Simulation summary

Q: What does LAK on r²SCAN geometries give for an H atom (neighbours Zn at 1.64 Å (which has 3 O), Zn at 1.68 Å (3 O); nearest O at 2.85 and 2.92 Å) at an O vacancy holding two H (charge +1; as two H on metals; the missing O was bonded to 4 Zn; nearest metals Zn at 1.8 Å, Zn at 2.1 Å, Zn at 2.5 Å, Zn at 2.8 Å and Ga at 3.4 Å) in amorphous 1:3:6 indium-gallium-zinc oxide (remark: a learned potential made the glass; the structure isn't a minimum in HSE06; this form is never the stable one in HSE06)?
A: The atomic s spin population ρs in the PAW sphere is 0.001 electrons.

Task: estimate the r²SCAN+rVV10 result for a C atom (bonded to H and 2 C; one of 3 alike) of gaseous tris(acetylacetonato)aluminium (Al(acac)3) (isolated molecule).
Answer: bond length d(C-H) 1.08 angstrom and internuclear distance of the carbon-carbon bond 1.40 angstrom

Q: What does HSE06 give for an O vacancy near the SiO2/4H-SiC interface on the polar basal-plane faces (5.0 Å into the amorphous SiO2 from interface 1, the Si face, (0001), of 4H-SiC against SiO2, at a site bonded to 2 Si) (remark: one site in one model; this method missed its lab check)?
A: The effective correlation energy U for defect charge q = +1 is -1.20 eV.

Task: estimate the optB88-vdW//rev-vdW-DF2 result for CH3CHCH2 adsorbed on Al-terminated θ-CuAl2(001) (remark: the same calculation in rev-vdW-DF2 missed its lab check on binding energies).
Answer: adsorption free energy in the harmonic approximation at 200 °C and 10 Pa 0.15 eV, adsorption free energy in the harmonic approximation at 300 °C and 10 Pa 0.41 eV and adsorption free energy in the harmonic approximation at 400 °C and 10 Pa 0.68 eV

Q: What does transition-state theory on r²SCAN+rVV10 give for the ligand transfer F* + Si(CH3)4 → CH3* + SiF(CH3)3, which hands CH3 to a top Zr atom (originally bonded to 6 F) on β-ZrF4 (100) surface (1.54 nm² cell) (remark: this method missed its lab check on barriers; a lower path may exist)?
A: The base-10 logarithm of the forward rate constant in s⁻¹ at 150 °C, with the adsorbed state as the initial state is -6.4, the base-10 logarithm of the forward rate constant in s⁻¹ at 250 °C, with the adsorbed state as the initial state is -3.0 and the base-10 logarithm of the forward rate constant in s⁻¹ at 350 °C, with the adsorbed state as the initial state is -0.7.

Task: estimate the ωB97M-V/SMD//B3LYP-D4 result for the aqueous cleavage of the Si-Ge bond of SiH2(OH)-Ge(GeH3)3 (a cluster model of SiGe) by HF (3 further explicit waters, etchant at 1 mol/L, associative path) (remark: this method missed its lab check).
Answer: electronic energy ΔE of the prereaction complex referenced to the free reactants -38.9 kJ mol⁻¹, electronic energy of the first transition state (Si–F bond formation with 2 hydrogen transfers) with respect to the isolated reactants -11.5 kJ mol⁻¹, electronic energy of intermediate 1 (adduct) referenced to the infinitely separated reactants -16.4 kJ mol⁻¹, ΔE_elec of the Si–Ge bond-breaking transition state TS2 vs. separated reactants -15.1 kJ mol⁻¹, INT2 electronic energy relative to infinitely separated reactants (bond broken, new substituent on the central atom) -24.7 kJ mol⁻¹ and electronic energy of the hydrogen-transfer transition state (TS3) referenced to the infinitely separated reactants -14.5 kJ mol⁻¹

Q: What does PBEsol give for the Al vacancy on Al/Au-terminated fluorite AuAl2(110) (ideal cut) (remark: the same calculation in r2SCAN missed its lab check on pure metals' adatoms; this ideal face wouldn't be stable in equilibrium)?
A: The activation energy for migration along [-110] is 0.53 eV, the sum of formation and migration energies for diffusion along [-110], stoichiometric composition at 300 °C is 1.25 eV, the migration energy Em for motion across [-110] is 0.53 eV and the total activation energy of diffusion (E_form + E_mig), direction perpendicular to [-110], stoichiometric crystal at 300 °C is 1.25 eV.

Task: estimate the rev-vdW-DF2 result for h-BN (monolayer, free-standing), defect: I_N (remark: a further charge may be stable).
Answer: most stable charge state for EF at midgap 0.00 e